DFT results

Compound & System & Method & Remark & Onset of the O K-edge absorption (where the cross-section reaches 0.25 Mb) [eV] & Centroid of the O K-edge absorption (over 528 to 548 eV) [eV] & Peak energy of the O K-edge absorption (1st of 2 peaks) [eV] & Peak energy of the O K-edge absorption (2nd of 2 peaks) [eV] \\
\hline
amorphous InGaZnO4 (cooled at 270 K/ps) & O atom (neighbours Ga at 1.86 Å (which has 5 O), Ga at 1.86 Å (3 O), Ga at 2.16 Å (5 O); 3.13 Å from the defect) at an O vacancy (charge 0; the missing O was bonded to 1 In and 2 Ga; nearest metals Ga at 1.4 Å, Ga at 1.5 Å, In at 2.3 Å, In at 3.3 Å and In at 3.7 Å), 1 eV broadening, energy scale calibrated to ZnO's measured peak & LAK with a full core hole on r2SCAN geometries & such values missed their lab check; a learned potential made the glass; includes a lasting rearrangement of the glass & 531.79 & 538.49 & 534.5 & 539.7 \\